Simulation summary

Task: estimate the r2SCAN on HSE06 geometries result for a Mg vacancy defect (v_Mg) in rocksalt MgO (charge +1, spin 3/2, about C2v symmetry, nucleus: Mg with 6 O at 2.06 to 2.13 Å, 2.12 Å from the atom with the most spin, mean of 2 alike) (remark: HSE06, which gave the structure, may spread the hole too far).
Answer: ²⁵Mg quadrupolar coupling constant C_Q -1.65 MHz and atomic spin population (Voronoi partitioning) -0.009 electrons

Q: What does DD-PBE0 on HSE06 geometries give for a Mg–N defect pair (Mg_Si–N_O) in alpha-quartz SiO2 (space group P3221, no. 154) (charge +2, spin 1/2, about C1 symmetry, nucleus: Mg with 4 O at 1.82 to 2.14 Å, part of the defect, 2.88 Å from the atom with the most spin) (remark: the sign means little, as η is near 1)?
A: The ²⁵Mg quadrupolar coupling constant C_Q is 17.1 MHz.

Task: estimate the HSE06 hybrid DFT result for a Mg–O defect pair (Mg_Si–O_N) in β-Si3N4 (space group P63/m, no. 176) (charge +1, spin 1, on the N site with 3 Si at a mean 1.74 Å, about C1 symmetry, nucleus: Mg with 3 N at 1.90 to 2.01 Å and 1 O at 1.94 Å, part of the defect, 1.97 Å from the atom with the most spin).
Answer: ²⁵Mg quadrupolar coupling constant C_Q -10.5 MHz, η 0.61, atomic spin population (Voronoi partitioning) -0.001 electrons, spin-up minus spin-down s occupation in the atom's PAW sphere -0.003 electrons, p-orbital spin population in the atom's PAW sphere -0.003 electrons and d-orbital spin population in the atom's PAW sphere 0.001 electrons

Task: estimate the PBEsol on HSE06 geometries result for a Mg–H defect pair (Mg_Al–H_i) in corundum (Al2O3) (charge -1, spin 1/2, about C3 symmetry, nucleus: Mg with 1 H at 1.90 Å and 6 O at 1.99 to 2.07 Å, part of the defect, 1.9 Å from the atom with the most spin) (remark: this charge is never the stable one).
Answer: ²⁵Mg quadrupolar coupling constant C_Q -0.13 MHz and atomic spin population (Voronoi partitioning) 0.008 electrons

Q: What does DD-PBE0 on HSE06 geometries give for a Mg–vacancy defect pair (Mg_Zn–v_Zn) in wurtzite ZnO (charge +1, spin 3/2, about Cs symmetry, nucleus: Mg with 4 O at 1.92 to 1.98 Å, part of the defect, 4.74 Å from the atom with the most spin)?
A: The ²⁵Mg quadrupolar coupling constant C_Q is -4.37 MHz and the atomic spin population (Voronoi partitioning) is -0.002 electrons.

Task: estimate the r2SCAN on HSE06 geometries result for a Mg atom occupying a Ga lattice site (Mg_Ga) in monoclinic Ga2O3 (charge +1, spin 1, on the Ga site with 6 O at a mean 2.00 Å, about C1 symmetry, nucleus: Mg with 6 O at 1.99 to 2.15 Å, part of the defect, 2.15 Å from the atom with the most spin).
Answer: ²⁵Mg quadrupolar coupling constant C_Q 5.20 MHz and atomic spin population (Voronoi partitioning) -0.007 electrons